Computed values

| compound | case | functional | remark | energy relative to the polar Pca21 phase [meV per formula unit] |
|---|---|---|---|---|
| monoclinic (P21/c) HfO2 with La on 3.12% of the cation sites and P on 3.12% of the cation sites | stress-free, one quasi-random Hf30LaPO64 cell | DFT-LDA | not checked against measurements | -30.4 |
| La-W co-doped m-Hf0.5Zr0.5O2 (P21/c), 6.25 cat% La and 3.12 cat% W | stress-free, Zr15Hf14La2WO64 SQS supercell, one configuration | r²SCAN+rVV10 | not checked against measurements | -17.4 |
| t-Hf0.5Zr0.5O2:Ho (P42/nmc) with 12.5% Ho on the cation sublattice and 3.12% charge-compensating V_O on the O sublattice | stress-free, Hf14Zr14Ho4O62 SQS supercell, one configuration | DFT (PBEsol) | the same calculation in r2SCAN+rVV10 missed its lab check | -15.0 |
| tetragonal (P42/nmc) Hf0.25Zr0.75O2 with Y on 12.5% of the cation sites and compensating vacancies on 3.12% of the O sites | stress-free, one quasi-random Zr21Hf7Y4O62 cell | DFT (PBEsol) | the same calculation in r2SCAN+rVV10 missed its lab check; a more distorted form of the stress-free polar phase is lower | -43.1 |
| non-polar orthorhombic (Pbcn) Hf0.75Zr0.25O2 with La on 6.25% of the cation sites and compensating vacancies on 1.56% of the O sites | stress-free, one quasi-random Hf23Zr7La2O63 cell | DFT (PBEsol) | not checked against measurements | 82.9 |
| Hf0.25Zr0.75O2 with the monoclinic P21/c structure, Ba acceptors on 3.12% of the cation sublattice, O-site vacancies (1.56%) providing charge compensation | stress-free, Zr24Hf7BaO63 SQS supercell, one configuration | DFT-LDA | not checked against measurements | -25.8 |
| tetragonal (P42/nmc) HfO2 with La on 12.5% of the cation sites and compensating vacancies on 3.12% of the O sites, with the dopants filling adjacent cation planes in turn, normal to the polar phase's b axis | stress-free, Hf28La4O62 cell | r²SCAN+rVV10 | this method missed its lab check; the tetragonal cell is distorted, and is tetragonal only on average | -11.4 |
| Ga/P-codoped Hf0.5Zr0.5O2 in the antipolar Pbca phase, 3.12 cation% Ga and 3.12 cation% P | stress-free, Hf15Zr15GaPO64 SQS supercell, one configuration | HSE06 on r²SCAN+rVV10 geometries | not checked against measurements | 6.8 |
| tetragonal (P42/nmc) HfO2 with Sr on 6.25% of the cation sites and Nb on 12.5% of the cation sites | stress-free, one quasi-random Hf26Nb4Sr2O64 cell | r2SCAN meta-GGA | the same calculation in r2SCAN+rVV10 missed its lab check; the tetragonal cell is distorted, and is tetragonal only on average | 18.0 |
| antipolar Pbca phase of HfO2 with Na substituted on 6.25% of the cation sites and 4.69% of the O sites vacant for charge compensation | stress-free, Hf30Na2O61 SQS supercell, one configuration | DFT-LDA | not checked against measurements | -12.1 |
| (La, H)-codoped Pbcn Hf0.5Zr0.5O2 with 3.12% of the cations replaced by La and 1.56% of the anions by H | stress-free, Zr16Hf15LaO63H SQS supercell, one configuration | r2SCAN meta-GGA | not checked against measurements | 48.1 |
| t-phase ZrO2 (P42/nmc) doped with 6.25% La (cation-site basis) and 3.12% H (anion-site basis) | stress-free, Zr30La2O62H2 SQS supercell, one configuration | DFT (PBEsol) | the same calculation in r2SCAN+rVV10 missed its lab check | 20.8 |
| monoclinic (P21/c) Hf0.5Zr0.5O2 with La on 6.25% of the cation sites, Ce on 3.12% of the cation sites and compensating vacancies on 1.56% of the O sites | stress-free, one quasi-random Zr15Hf14La2CeO63 cell | DFT (PBEsol) | not checked against measurements | -23.2 |
| t-phase ZrO2 (P42/nmc) doped with 6.25% Al (cation-site basis) and 3.12% Cl (anion-site basis) | stress-free, Zr30Al2O62Cl2 SQS supercell, one configuration | r²SCAN+rVV10 | this method missed its lab check | 1.9 |
| antipolar orthorhombic HfO2 (Pbca) with 3.12% of the cations replaced by La and 1.56% of the anions by H | stress-free, Hf31LaO63H SQS supercell, one configuration | DFT-LDA | not checked against measurements | -15.3 |
| monoclinic Hf0.75Zr0.25O2, space group P21/c, with Ge substituted on 3.12% of the cation sublattice | stress-free, Hf23Zr8GeO64 SQS supercell, one configuration | DFT-LDA | not checked against measurements | -45.2 |
| Ca-doped t-ZrO2 (P42/nmc) with 3.12% cation substitution, 1.56% charge-compensating and 3.12% uncompensated O vacancies per O site | stress-free, Zr31CaO61 SQS supercell, one configuration | r²SCAN+rVV10 | this method missed its lab check | 7.1 |
| antipolar orthorhombic (Pbca) HfO2 with Sc on 12.5% of the cation sites and W on 6.25% of the cation sites | stress-free, one quasi-random Hf26Sc4W2O64 cell | DFT-LDA | not checked against measurements | -13.9 |
| Hf0.5Zr0.5O2 with the monoclinic P21/c structure, Tb acceptors on 12.5% of the cation sublattice, O-site vacancies (3.12%) providing charge compensation | stress-free, Hf14Zr14Tb4O62 SQS supercell, one configuration | DFT-LDA | not checked against measurements | -13.5 |